First-principles data

- CuTi$_{35}$N$_{36}$ (P4/mmm, no. 123): r2SCAN meta-GGA net magnetic moment μ 0.0 Bohr magnetons per atom
- Ca$_2$PtHfSi$_2$O$_{10}$ (P-1, no. 2): r2SCAN meta-GGA net magnetic moment μ 0.0 Bohr magnetons per atom
- Zn$_2$Sn$_3$Ta$_2$O$_{13}$ (P2$_1$/c, no. 14): r2SCAN meta-GGA net magnetic moment μ 0.0 Bohr magnetons per atom
- SnGeTe$_2$ (Pm, no. 6): r²SCAN+rVV10 net magnetic moment μ 0.0 Bohr magnetons per atom
- MgRu$_{30}$Zn$_4$Si (C2/m, no. 12): r2SCAN meta-GGA (remark: the magnetic order is undecided) net magnetic moment μ 0.0 Bohr magnetons per atom
- AcVO4 (Pna21): r2SCAN meta-GGA net magnetic moment μ 0.0 Bohr magnetons per atom
- Ta$_2$PdB (Cmcm, no. 63): DFT (PBEsol) net magnetic moment μ 0.0 Bohr magnetons per atom
- La$_{16}$Ni$_7$CoO$_{32}$ (P2/m, no. 10): r²SCAN+U net magnetic moment μ 0.0 Bohr magnetons per atom
- KZr$_2$Se$_4$ (Cmcm, no. 63): r²SCAN+rVV10 net magnetic moment μ 0.0 Bohr magnetons per atom
- LiPr$_2$SbO$_6$ (P2$_1$/c, no. 14): r2SCAN meta-GGA (remark: 4f moments left out) net magnetic moment μ 0.0 Bohr magnetons per atom
- Ga$_2$Ge$_2$AsTe (R-3m, no. 166): r²SCAN+rVV10 net magnetic moment μ 0.0 Bohr magnetons per atom
- Pb$_2$ZrTiO$_8$ (P2/c, no. 13): r²SCAN+rVV10 net magnetic moment μ 0.0 Bohr magnetons per atom
- In4Al3N7 (P3): r²SCAN+rVV10 net magnetic moment μ 0.0 Bohr magnetons per atom
- Li$_6$ZnGe$_3$Te$_2$S$_8$ (C2, no. 5): r²SCAN+rVV10 net magnetic moment μ 0.0 Bohr magnetons per atom
- Ru$_8$Al$_4$Ge$_3$Si$_3$ (P4mm, no. 99): r2SCAN meta-GGA net magnetic moment μ 0.0 Bohr magnetons per atom
- Re$_8$Te$_8$Se$_8$AtCl$_{31}$ (P1, no. 1): HSE06+D3 net magnetic moment μ 0.0 Bohr magnetons per atom
- NaBiTe$_2$ (R-3m, no. 166): r²SCANh net magnetic moment μ 0.0 Bohr magnetons per atom
- Ca7Cu8MgN8 (I-4m2): r2SCAN meta-GGA net magnetic moment μ 0.0 Bohr magnetons per atom
- AgMgZnAlTe4 (Pc): r²SCAN+rVV10 net magnetic moment μ 0.0 Bohr magnetons per atom
- HfRe$_2$N$_6$ (C2/c, no. 15): r²SCAN+rVV10 net magnetic moment μ 0.0 Bohr magnetons per atom
- ZrV$_{17}$B$_{36}$ (P6/mmm, no. 191): r2SCAN meta-GGA net magnetic moment μ 0.0 Bohr magnetons per atom
- L12 Cu$_3$Au (Pm-3m, no. 221): r2SCAN meta-GGA net magnetic moment μ 0.0 Bohr magnetons per atom
- CsY$_3$Te$_4$ (R-3m, no. 166): DFT (PBEsol) net magnetic moment μ 0.0 Bohr magnetons per atom
- ScIn$_3$O$_6$ (R3, no. 146): r2SCAN meta-GGA net magnetic moment μ 0.0 Bohr magnetons per atom
- Li$_2$Ca$_6$YMg$_2$Co$_4$MnSi$_8$O$_{32}$ (P1, no. 1): r2SCAN meta-GGA (remark: the magnetic order is undecided) net magnetic moment μ 0.0 Bohr magnetons per atom
- YMg2Au (Cmcm): r2SCAN meta-GGA net magnetic moment μ 0.0 Bohr magnetons per atom
- CdIn$_6$SnTe$_8$Se$_4$ (P1, no. 1): r²SCAN+rVV10 net magnetic moment μ 0.0 Bohr magnetons per atom
- Sc2AuIn (P4/mmm): r2SCAN meta-GGA net magnetic moment μ 0.0 Bohr magnetons per atom
- Bi3SbTe2 (C2/c): r²SCAN+rVV10 net magnetic moment μ 0.0 Bohr magnetons per atom
- BaCaTe$_2$ (Fd-3m, no. 227): r²SCAN+rVV10 net magnetic moment μ 0.0 Bohr magnetons per atom
- CaIr2Ge2 (I4/mmm): r2SCAN meta-GGA net magnetic moment μ 0.0 Bohr magnetons per atom
- PdBi$_3$ (I4/mmm, no. 139): DFT-LDA net magnetic moment μ 0.0 Bohr magnetons per atom